DFT results

Ge2Si2TaTi (F222) / r2SCAN / formation energy -0.4 eV per atom
Ge5PbSi3Zr (P1) / PET-OMat-S (machine-learned potential) / formation energy 0.2 eV per atom
CIn2S (R3m) / r²SCAN+SOC (remark: doubtful: it includes the strain energy of another functional's geometry) / formation energy 0.1 eV per atom
SnPTe3 (P21/c) / MACE-MPA-0 (machine-learned potential) / formation energy -0.1 eV per atom
zinc tin nitride (ZnSnN2) (R3m) / PET-OMat-S (machine-learned potential) / formation energy 0.1 eV per atom
ordered Si0.125Ge0.875 (P-43m) / PBEsol / formation energy 0.0 eV per atom
Bi2GeTe4, freestanding sheet / PET-OMat-S (machine-learned potential) / formation energy -0.2 eV per atom
Al5GaN6 (P31m) / PBE / formation energy -1.2 eV per atom
ordered Zr0.25Ti0.75Se2 (C222) / PBE / formation energy -1.0 eV per atom
In4NP3 (P-43m) / PBE / formation energy -0.1 eV per atom
LiAg3Rh2O6 (C2/m) / MACE-MPA-0 (machine-learned potential) / formation energy -0.8 eV per atom
zinc blende Si0.5Ge0.5 / PBE / formation energy 0.0 eV per atom
Mo2N5Ti3 (R-3m) / SCAN (remark: doubtful: it includes the strain energy of another functional's geometry) / formation energy -1.3 eV per atom
GeS8Si2Zr (I-4) / MACE-MPA-0 (machine-learned potential) / formation energy -0.5 eV per atom
ordered Ta0.5Nb0.5N (Cm) / PBEsol / formation energy -1.3 eV per atom
Nb2O8SnZr (Pmm2) / PBEsol / formation energy -2.5 eV per atom